MoLiO3 [R3c, rhombohedral] by constrained RPA (on r2SCAN's bands without spin) -> intra-atomic exchange parameter J_cRPA for the frontier d states 0.29 eV, energy needed to transfer an electron from one ion to another, normalized by its orbitals' broadening from hopping 0.71, frontier d-band interaction-to-bandwidth ratio U/W (cRPA) 0.84, Hubbard parameter U of the frontier d bands in the constrained random-phase approximation 2.8 eV